Computed values

Formula	Space group	Case	Functional	Remark	Result
Hf$_{3}$O$_{3}$N$_{2}$	No. 8	Cl$_{\mathrm{O}}$ defect, site at 0.81 0 0.32, multiplicity 2, Wyckoff letter a	r2SCAN with HSE06 band edges	-	(1-/0) defect level below the bottom of the conduction band 0.76 eV
rock-salt BaO	Fm-3m	interstitial O	r2SCAN with HSE06 band edges	further charges may be stable	(2-/0) defect level below the bottom of the conduction band 1.27 eV
Ba$_{2}$ZrTiO$_{6}$	No. 225	Zr$_{\mathrm{Ba}}$ defect	r2SCAN with HSE06 band edges	further charges may be stable	(1+/2+) defect level below the bottom of the conduction band 0.17 eV
Lu2WO6	P2/c	Cl on O's site, site 4g at 0.35 0.03 0.07	r2SCAN with HSE06 band edges	further charges may be stable	(0/1+) defect level below the bottom of the conduction band 0.77 eV
Na$_{3}$BP$_{2}$	No. 14	Gd$_{\mathrm{Na}}$ defect, reduced coordinates (0.24, 0.07, 0.98), position 4e	r2SCAN with HSE06 band edges	4f levels left out	(1-/0) defect level below the bottom of the conduction band 0.37 eV
Sr$_{2}$TiO(PO$_{4}$)$_{2}$	No. 9	Ti$_{\mathrm{Sr}}$ defect, site at 0 0.38 0.5, multiplicity 4, Wyckoff letter a	r2SCAN with HSE06 band edges	further charges may be stable	(0/1+) defect level below the bottom of the conduction band 0.73 eV
LiNbO3-type MgTiO$_{3}$	-	Ti$_{\mathrm{Mg}}$ defect	DD-RSH-CAM	further charges may be stable	(1+/2+) defect level below the bottom of the conduction band 2.07 eV; (1-/1+) defect level below the bottom of the conduction band 0.99 eV
BaTi$_{2}$O$_{5}$	No. 62	Vac$_{\mathrm{O}}$ defect, 4c site (0.27, 0.25, 0.72)	DD-RSH-CAM	further charges may be stable	(1+/2+) defect level below the bottom of the conduction band 1.54 eV
tetragonal perovskite BaTiO$_{3}$	-	W$_{\mathrm{Ti}}$ defect	DD-RSH-CAM	further charges may be stable; By its imaginary polar vibration the perfect crystal would distort at 0 K, and these numbers are for the undistorted form; this method failed its lab check on such levels	(1+/2+) defect level below the bottom of the conduction band 1.13 eV; (0/1+) defect level below the bottom of the conduction band 0.58 eV
LiBO$_{2}$	No. 122	Ge$_{\mathrm{B}}$ defect	r2SCAN with HSE06 band edges	-	(3-/2-) defect level below the bottom of the conduction band 0.42 eV
NaBa3TaO6	R-3c	Ba on Na's site	hybrid DFT (HSE06)	-	(1-/0) defect level below the bottom of the conduction band 0.32 eV
AlF$_{3}$	No. 63	Ho$_{\mathrm{Al}}$ defect, Wyckoff position 8d at (0.25, 0.25, 0)	r2SCAN with HSE06 band edges	4f levels left out	(2-/0) defect level below the bottom of the conduction band 0.03 eV